First-principles data

interstitial fluorine in amorphous indium zinc oxide (In:Zn = 2:1), site where it relaxes to a fluoride ion in charge state -1, d(F–Zn) = 2.07, 2.49 Å, d(F–In) = 2.12 Å, E_F = E_CBM, μ_F = ½E(F₂) by HSE06 (relaxed in HSE06) (remark: a learned potential made the glass; not checked against measurements; one site in one model; includes a lasting rearrangement of the glass; the glass itself moved as HSE06 relaxed it) => formation energy (charge -1) -3.05 eV
elemental silicon-I, gallium-tellurium pair (Ga_Si–Te_Si), charge 0, spin 1/2, about C3v symmetry, nucleus: Si with 4 Si at 2.35 to 2.36 Å, 5.77 Å from the atom with the most spin, mean of 3 alike by HSE06 (remark: the cell is far too small for this state; sensitive to the k-mesh; the isotropic part lacks core polarization) => isotropic ²⁹Si hyperfine coupling a -22.2 MHz, axial ²⁹Si hyperfine coupling b (A∥ = a + 2b) -0.20 MHz
cubic yttrium(III) oxide (space group Ia3̄, #206), antimony atom occupying an yttrium lattice site, ground-state structure at each charge state q by DD-r2SCAN (remark: not checked against measurements) => relaxation volume (charge +2, Fermi level at the valence band top) -9.8 Å³, relaxation volume (charge +2, Fermi level at the conduction band bottom) -0.5 Å³, slope of the formation energy with tensile biaxial strain in the (001) plane (charge +2, Fermi level at the valence band top) 96 meV/%, slope of the formation energy with tensile strain under uniaxial stress along [110] (charge +2, Fermi level at the valence band top, minimum over orientations) 27 meV/%, slope of the formation energy with tensile strain under uniaxial stress along [110] (charge +2, Fermi level at the valence band top, maximum over orientations) 50 meV/%
clean NiSi(010) surface (indexed in Pnma with b as the shortest axis), surface Ni atom (bonded to 4 Si, and to S of the adsorbate; 0.3 Å above the adsorbate-free surface's top heavy atom) beside intact adsorbed BuSH, θ = 0.89 nm⁻² by r2SCAN ΔSCF on r2SCAN+rVV10 geometries (remark: its lab check passed, but had no case like this; the thin slab distorts; the surface is metastable, as it has a lower form; its calibration, in a metal, may not carry over; at best metastable, as a reacted form is lower) => core-level Ni 2p3/2 binding energy (from the Fermi level, calibrated to one measured line) 853.09 eV
Nb-for-Ir substitution in amorphous Ir₄₅Ta₅₅, mean value over the sites sampled by r2SCAN (remark: not checked against measurements; a learned potential made the glass; some hops differ from the host atom's; only 1 site gave a value; sites were chosen for an easy hop of the host's atom) => binding energy to a neighbouring Ir vacancy (positive if they attract) -0.10 eV
CH₃CHCH(a) → CH₂CHCH(a) + H(a) on the Al-terminated (101̄1) face of Ni₂Al₃ by r2SCAN+rVV10//rev-vdW-DF2 (remark: the same calculation in rev-vdW-DF2 missed its lab check) => activation barrier from the adsorbed reactant 1.07 eV
antiparallel bilayer of CdI2-type ZnBr2 on SnS2 midway between AbC AcB and AbC BaC stacking, stacking listed bottom to top, anions in uppercase, layers strained to a common in-plane lattice constant by LDA (remark: not checked against measurements) => energy relative to AbC AcB stacking 14.58 meV per unit cell, interlayer spacing between the facing atomic planes 3.142 Å, electrostatic potential step (vacuum above minus below) 126.5 mV
interstitial C atom in the vicinity of the a-HfO₂/a-InGaZn₄O₇ interface, 4.5 Å into the amorphous InGaZn4O7 from interface 2, bonded to 3 O at charge +4, bonded to 1 Ga + 2 O at charge +2 by HISS (remark: one site in one model; includes a wider rearrangement of the stack; the defect moves or rebonds away from this site; not converged with the cell's size; the same calculation in HSE06 missed its lab check) => effective correlation energy U (charge +3) -0.78 eV
gaseous RuH(iPr-amd)(CO)2⁺, doublet, cation of: dicarbonyl(N,N'-diisopropylacetamidinato)hydridoruthenium by ωB97X-D3(BJ) => largest C-Ru-H angle 86 degrees, smallest C-Ru-N angle 104 degrees, largest C-Ru-N angle 167 degrees, smallest H-Ru-N angle 92 degrees, largest H-Ru-N angle 93 degrees, N-Ru-N angle 61 degrees
amorphous oxide of Ga and Zn in the atomic ratio 2:1, Zn atom (neighbours O at 2.01, 2.02 and 2.26 Å; H at 1.66 Å; nearest metal Ga at 2.85 Å; 1.66 Å from the defect) at an O vacancy holding one H (charge 0; as H on metal; the missing O was bonded to 2 Ga and 2 Zn; nearest metals Zn at 1.9 Å, Ga at 2.0 Å, Zn at 2.4 Å, Ga at 2.4 Å and Zn at 3.4 Å) by HSE06 on r2SCAN geometries (remark: a learned potential made the glass; it may ionize in a larger cell; this form is never the stable one in HSE06) => net s spin on the atom (in its PAW sphere) 0.008 electrons, net p spin on the atom (in its PAW sphere) 0.020 electrons, net d spin on the atom (in its PAW sphere) 0.014 electrons
amorphous In-Ga-Zn oxide (In:Ga:Zn = 4:2:3), In atom (with a share of the trapped electrons; neighbours O at 2.09, 2.10 and 2.15 Å; nearest metal In at 2.88 Å; 1.86 Å from the defect) at an O vacancy with one H 2.8 Å away (charge -1; as H on metal; the missing O was bonded to 3 In; the metals nearest to the vacant site are In at 1.9 Å, In at 2.0 Å, In at 2.5 Å, In at 3.1 Å and In at 3.2 Å) by r2SCAN (remark: not checked against measurements; a learned potential made the glass; metals trap two of the electrons, and in HSE06 such forms are almost never as stable as charge +1; without the cell's charged background, about 0.2 eV higher per unit of positive charge; with the core hole its sign may differ) => initial-state In 1s binding-energy shift (relative to its element's mean in the defect-free film) 0.20 eV, initial-state In 1s binding-energy shift (relative to the same atom without the defect) 0.70 eV
reaction AlH3(N(CH3)3)* → AlH2(N(CH3)3)* + H* on Al-terminated RuAl(100) precovered with 3.1 (Cp) per nm², 1.61 nm² surface supercell by rev-vdW-DF2 (remark: this method missed its lab check on clean surfaces' barriers) => activation barrier from the adsorbed reactant 1.18 eV, energy of the transition state relative to the gas-phase reactant -0.02 eV
dissociation of adsorbed AlCl₂ into AlCl* and Cl* on Al-terminated ZrAl₃(110) (D0₂₃ structure) by harmonic transition-state theory on rev-vdW-DF2 (remark: this method missed its lab check on barriers) => log10 of the forward rate constant in s⁻¹ (200 °C) 9.9, log10 of the forward rate constant in s⁻¹ (300 °C) 10.4, log10 of the forward rate constant in s⁻¹ (400 °C) 10.8, log10 of the backward rate constant in s⁻¹ (300 °C, per site at unit coverages) 11.2
rutile SnO2 (space group P42/mnm), Mn on Sn's site, charge -1, spin 2, about C2h symmetry, nucleus: O with 2 Sn at 2.04 Å and 1 Mn at 2.05 Å, 2.05 Å from the atom with the most spin, mean of 2 alike by HSE06 => net p spin on the atom (in its PAW sphere) 0.002 electrons
amorphous In-Ga-Zn-O (In:Ga:Zn = 1:3:6), O atom (bonded to 2 Ga and 1 Zn; 3.86 Å from the defect) at interstitial H (charge -1; as a hydroxyl; nearest metals Zn at 2.4 Å, In at 2.6 Å, Ga at 2.6 Å, Ga at 2.6 Å and Zn at 2.7 Å) by HSE06 on r2SCAN geometries (remark: such values missed their lab check; a learned potential made the glass; metals trap two of the electrons, and in HSE06 such forms are almost never as stable as charge +1) => quadrupole coupling C_Q of ¹⁷O 5.45 MHz
m-hafnium dioxide, tungsten-vacancy pair (W_Hf–V_O), 4-fold Hf-coordinated O site, mean distance 2.20 Å, total magnetic moment 1 μB for q = +1 and 2 μB for q = 0 by HISS (remark: the host also self-traps holes; such values missed their lab check) => emission width at 0 K (hole capture at charge 0) 0.50 eV
slab of Si₀.₅Ge₀.₅(100)-(2×1) with each dimer atom's dangling bond saturated by one H and a further 13.1 O atoms adsorbed per nm², surface unit cell of 1.23 nm² by HSE06//r2SCAN+rVV10 (remark: a rebuilt layer, which a real surface needn't reach; one random arrangement of the alloy; r2SCAN+rVV10 missed its lab check on level shifts) => shift of the vacuum level from the unmodified surface (against the potential deep in the slab) 0.48 eV
one Re atom on free-standing monolayer h-BN with a Stone-Wales defect by RPBE on r2SCAN+rVV10 geometries (remark: the same calculation in r2SCAN+rVV10 missed its lab check) => energy relative to the free atom (at the transition state for passing through) 0.80 eV, energy relative to an adatom on the pristine sheet (at the transition state for passing through) 0.63 eV
wurtzite AlN (space group P63mc), Sc on Al's site next to a vacancy of N, charge +2, spin 1/2, about Cs symmetry, nucleus: Sc with 3 N at 2.01 to 2.06 Å, part of the defect and with the most spin by PBEsol on HSE06 geometries (remark: not checked against measurements) => quadrupole coupling eQVzz/h of ⁴⁵Sc -29.1 MHz
α-cristobalite SiO₂(101) with a single-silanol density of 4.9 nm⁻², band of the Hf-O stretch of OH bonded to Hf (mixed with the bend of OH bonded to Hf; the 2nd highest in wavenumber of 3 such; one mode per cell) at the reacting site before the step Hf-O-H* + ZnEt2 → Hf-O-ZnEt* + C2H6 (earlier: HfCl4 binds at O-H and loses Cl as HCl, then H2O replaces the grafted group's Cl with OH, releasing HCl (three times)), 1.6 nm² supercell by PBEsol (remark: not checked against measurements; less sure, as it couples to atoms that were held) => infrared intensity (per cell, field normal to the surface) 1.8 km/mol
cubic NiAl (nickel monoaluminide) (space group Pm3̄m, #221), C_Ni–O_Ni defect pair, with both C and O off-center,, CsCl-type, 108-site supercell, C–O separation 2.73 Å, lattice-site separation 2.86 Å, no shared host neighbors, C coordinated to 1 Ni and 4 Al, O to 4 Al by r2SCAN => change in the relaxation volume on pairing -1.9 Å³, largest displacement of a host atom 0.29 Å, Bader charge of C -2.41 e, shortest C-Ni distance 1.90 Å, displacement of C off the lattice site 1.25 Å, Bader charge of O -1.79 e
ZrO₂:(Sc,Cl) in the polar Pca2₁ phase, 6.25% cation-site Sc and 3.12% anion-site Cl, cell and ions relaxed to zero stress, single Zr₃₀Sc₂O₆₂Cl₂ SQS cell, single-domain state, 1 along the long axis, 3 along P measured from the fluorite phase by PBEsol (remark: not checked against measurements) => elastic constant C44 76 GPa, elastic constant C55 78 GPa, elastic constant C66 111 GPa
cubic BN (boron nitride) (space group F4̄3m, #216), carbon-sulfur pair (C_N–S_N), charge +1, spin 1/2, about Cs symmetry, nucleus: B with 4 N at 1.56 to 1.58 Å, 3.97 Å from the atom with the most spin by PBEsol on HSE06 geometries => isotropic ¹¹B hyperfine coupling a 2.20 MHz, axial ¹¹B hyperfine coupling b (A∥ = a + 2b) 1.86 MHz, quadrupole coupling eQVzz/h of ¹¹B 0.26 MHz, net spin on the atom (in its Voronoi cell) 0.012 electrons
bare monoclinic-phase ZrO₂ (1̄11) substrate, surface Zr atom (bonded to 6 O, and to As of the adsorbate; 1.1 Å below the adsorbate-free surface's top heavy atom) beside intact adsorbed AsH3, θ = 0.75 nm⁻² by HSE06 ΔSCF on r2SCAN+rVV10 geometries (remark: its lab check passed, but had no case like this; less sure for a transition metal in a compound) => core-level Zr 3d5/2 binding-energy shift (relative to the substrate's own line) 0.13 eV
4H-carborundum, aluminum-beryllium pair (Al_Si–Be_Si), 4H polytype, charge -1, spin 1, on the hexagonal site of Si and the hexagonal site of Si, about C1 symmetry by HSE06 (remark: the ground state is unsure) => net spin on all the Al atoms 0.03 electrons, net spin on all the Be atoms 0.12 electrons, net spin on all the C atoms 1.79 electrons, net spin on all the Si atoms 0.06 electrons
a-Al₂O₃ between two W(110) contacts (6.2 extra O/nm²), W atom (bonded to 1 O at 2.24 Å and 10 W at 2.65 to 3.28 Å; bonded to the added W; in the electrode's outer plane) at W on Al's site (2.4 Å into the amorphous Al2O3 from the electrode's outer plane) in a stack by LAK ΔSCF on r2SCAN geometries (remark: atoms' shifts narrowly missed their lab check; one small model of the interface; the stack has a lower, rebuilt form; includes a wider rearrangement of the stack) => core-level W 4f binding-energy shift (relative to the same atom without the defect) -0.15 eV
SiH₃Cl(ads) → SiH₃(ads) + Cl(ads) on TiSi₂(111) (C54 phase, Si termination, F precoverage 15.4 nm⁻²), 1.36 nm² surface supercell by harmonic transition-state theory on rev-vdW-DF2 (remark: this method missed its lab check on clean surfaces' barriers; the surface itself rearranges; the layer rearranges into a lower form than its reference; the layer has a lower arrangement that the search missed; the barrier may be too high, as the path starts above the reactants' lowest state; counts from the reactant's rearranged layer; the top may be too high, as its layer is in a higher form than the reactant's; may include a further rebuilding of the surface) => log10 of the forward rate constant in s⁻¹ (200 °C) -9.2, log10 of the forward rate constant in s⁻¹ (300 °C) -5.7, log10 of the forward rate constant in s⁻¹ (400 °C) -3.3
vacancy-compensated Ba-doped Pca2₁ Hf₀.₅Zr₀.₅O₂, Ba on 3.12% of cation sites and vacancies on 1.56% of O sites, (111) film under 0% biaxial strain, one quasirandom Zr₁₆Hf₁₅BaO₆₃ supercell, lowest of the unconstrained polarization-reversal paths found, 32 f.u. reversed by LDA (remark: not checked against measurements) => switching barrier 49.4 meV per formula unit
bixbyite In2O3 (space group Ia-3), Co on In's site, on the In site with 6 O neighbours at a mean 2.18 Å, net spin 4 μB at charge 0 and 3 μB at charge -1 by r2SCAN (remark: the spin is unsure; a lower electronic state was found; one charge would lose its carrier to a band) => mass-weighted displacement ΔQ between the charge states (0/-1) 1.28 amu^½ Å, largest displacement of an atom between the charge states (0/-1) 0.12 Å
amorphous In-Ga-Zn-O (In:Ga:Zn = 1:1:2), O atom (neighbours Zn at 1.95 Å (which has 4 O), In at 2.16 Å (5 O), In at 2.17 Å (5 O); 3.26 Å from the defect) at an O vacancy with one H 3.6 Å away (charge 0; as H on metal; the missing O was bonded to 1 In, 1 Ga and 2 Zn; the metals nearest to the vacant site are In at 2.0 Å, In at 2.0 Å, Zn at 2.1 Å, Ga at 2.6 Å and Zn at 3.3 Å) by r2SCAN (remark: a learned potential made the glass; it may ionize in a larger cell; this form is never the stable one in HSE06) => net s spin on the atom (in its PAW sphere) 0.009 electrons, net p spin on the atom (in its PAW sphere) 0.040 electrons
YAG (yttrium aluminum garnet) (space group Ia3̄d, #230), iron atom occupying an yttrium lattice site by DD-RSH-CAM (remark: this method missed its lab check on levels) => emission width at 300 K (hole capture at charge -1) 0.76 eV
aqueous [Ce(C₄H₅O₆)(H₂O)₆]³⁺ ion, dodecahedral, singlet, ligand bound by 1 alcohol O and 1 carboxyl O, protonated at alcohol O and carboxyl O ×2; ligand, in any protonation state: L-tartrate by B3LYP-D4/C-PCM with no outer waters => bond length from Ce to the ligand's alcohol O 2.066 Å, bond length from Ce to the ligand's carboxyl O 2.494 Å, shortest bond length from Ce to water 2.429 Å, longest bond length from Ce to water 2.513 Å